First-principles data

At the HSE06 level, scheelite-type ZrGeO₄ (temperature: 300) shows a lattice thermal conductivity in its best direction at 300 K by the Boltzmann equation in HSE06 of 14.99 W/(m K), a mean lattice thermal conductivity with one isotope of each element at 300 K by the Boltzmann equation in HSE06 of 13.36 W/(m K), a share of the heat-carrying phonons' scattering that is by four-phonon collisions at 300 K by the Boltzmann equation in HSE06 of 2.1 %, a free path beyond which half of the heat is carried at 300 K by the Boltzmann equation in HSE06 of 32.7 nm, a lattice thermal conductivity along a at 300 K by the Boltzmann equation in HSE06 of 14.99 W/(m K) and a lattice thermal conductivity along b at 300 K by the Boltzmann equation in HSE06 of 14.99 W/(m K).